| crystal | case | method | remark | theoretical largest gap near E_F [eV] |
|---|---|---|---|---|
| InAlCl6 | substitutional selenium impurity at the chlorine site (Se_Cl) in a sheet, 1-in-24 replacement | BLYP | doubtful | 2.477 |